DFT results

- CaIr2Si (I41/amd), Al substituting for Si, 1 in 8: r²SCAN density of states within about 0.4 eV of the Fermi level 0.402 states/eV per atom
- In5N2P2Sb (I-4m2): PBEsol bulk modulus 75 GPa
- MoTi2Ge2 (P4/mbm): HSE06 calculated band gap 0.00 eV
- PtSnHfS6, Bi_Pt in a sheet, 1/4 substitution: HSE12 (remark: doubtful) net spin moment of the cell 1 μB
- Mo2Zn3O9 (P21/m), Ga_Mo (site 2 of 2), 1/4 substitution: r²SCAN lattice constant a 7.674 Å, lattice constant b 7.043 Å, lattice constant c 8.299 Å, mean distance from the doped site to its 4 nearest neighbours 1.842 Å, change in volume per atom -2.103 %
- tetragonal AgCsCl2, (100) surface, 7.4 Å slab: WC (remark: doubtful: it includes the strain energy of another functional's geometry) surface energy 0.19 J/m2
- Zn5Au (P21/m), (010) surface, 12.0 Å slab: r²SCAN (remark: doubtful) density of states within about 0.2 eV of the Fermi level 0.255 states/eV per atom
- InAuO2 (R-3m): r2SCANh calculated band gap 1.01 eV
- In2Sc2YN5 (I4/mmm): r²SCAN calculated smallest direct gap 0.953 eV
- Ga4InNAs4 (Cm), (010) surface, 3.9 Å slab: HISS+SOC ionization energy 6.04 eV
- L12 Pt3Cr (Pm-3m), Sn_Cr, 1/8 substitution: PBEsol+DMFT largest lasting moment of a d shell in the paramagnet 3.657 μB, largest instantaneous moment of a d shell 3.870 μB
- Mn2CoAl (P4mm), (110) surface, 6.0 Å film: HSE06 net moment 2.33 μB/atom
- Al5Ga2InAs8 (Cm): r²SCAN lattice constant a 26.54 Å, lattice constant b 4.050 Å, lattice constant c 7.023 Å
- InLa2 (Pnma), (010) surface, 5.5 Å slab: r2SCAN+SOC (remark: doubtful: it includes the strain energy of another functional's geometry) surface energy 0.74 J/m2
- AlB2-type Zn2Sc, (11-20) surface, 4.3 Å slab: PBEsol work function 3.97 eV
- Ru2Rh9Pt (P4/mmm), neutral Rh vacancy (site 3 of 4), 48-atom cell, from the pure elements: r²SCAN defect formation energy 2.12 eV
- anatase TiO2 (I41/amd), La_Ti, 1/10 substitution: DD-RSH-CAM calculated widest gap near the Fermi level 2.570 eV, calculated gap between filled and empty levels 1.013 eV, net spin moment of the cell 1 μB, largest spin moment on one atom 0.301 μB; vs expt.: undoped TiO2 (anatase, I41/amd): band gap 3.2 eV
- Ga2HfY2, (100) thin film, ~14 Å thick, indexed on the ordered crystal's axes, outermost Ga replaced by Al: HSE03 work function 3.35 eV
- Pd5Y2Si2 (P4/mmm), Ge_Si, 1/8 substitution: MACE-MPA-0 (machine-learned potential) substitution energy 0.43 eV
- CoI2O6 (P21), (001) surface, 9.3 Å film: HSE06 ionization energy 6.78 eV
- Pb4S2SeTe (R-3m): DD-RSH-CAM calculated widest gap near the Fermi level 0.694 eV, calculated gap between filled and empty levels 0.694 eV
- LaYO4 (Cm), (010) surface, 7.9 Å film: PBEsol electron affinity 1.17 eV
- Zn2SnMgO4 (Cm), Au_Zn (site 2 of 2), 1/8 substitution: PET-OMat-S (machine-learned potential) (remark: doubtful: it relaxed to a cell whose proportions differ from the given one's by over 8%) substitution energy 1.95 eV
- Cu2LuSi2 (I4/mmm): SevenNet-l3i5 (machine-learned potential) energy of formation -0.55 eV/atom
- Ga3InAsSb3 (Cm), (010) surface, 11.0 Å slab: r²SCAN mean distance to the nearest neighbour 2.746 Å, distance between the film's outermost nuclei 9.376 Å, shortest distance between two atoms 2.536 Å
- Hg4CdSSe4 (F222): r²SCAN lattice constant a 6.126 Å, lattice constant b 6.129 Å, lattice constant c 30.56 Å
- MgGeNb2O8 (Cm), Mo substituting for Nb (site 2 of 2), 1 in 8: r²SCAN (remark: doubtful: two programs disagree under PBEsol) largest spin moment on one atom 0.484 μB
- InRh2Ba (R-3m): vdW-DF-C09 density of states within about 0.2 eV of the Fermi level 0.779 states/eV per atom, mean Fermi velocity 3.480 10⁵ m/s
- 2H-SiC: r²SCAN onset of strong absorption (10 per μm) 5.305 eV, reflectance at 589 nm 20.32 %, refractive index at 589 nm 2.642, extinction coefficient at 589 nm 0.000, refractive index at 193 nm 4.324, extinction coefficient at 193 nm 1.406; vs expt.: refractive index 2.6686 (2H, at 500 nm)
- Co3RuLa2 (P63/mmc), (10-10) surface, 4.4 Å slab: r²SCAN (remark: doubtful) surface energy 0.65 J/m2
- Al2InAs3 (Cc), Ti_Al (site 1 of 2), 1/12 substitution: PBEsol substitution energy 0.88 eV
- AlGa7P2As6 (R3m), In_Ga (site 4 of 7), 1/21 substitution: MACE-MPA-0 (machine-learned potential) substitution energy 0.29 eV